r2SCAN + SOC gives monoclinic BiS$_3$Sb in C2/m a band gap E$_g$ including spin-orbit coupling (r2SCAN) of 0.81 eV. r2SCAN + SOC gives C9H16O4 in P-1 a band gap E$_g$ including spin-orbit coupling (r2SCAN) of 4.31 eV.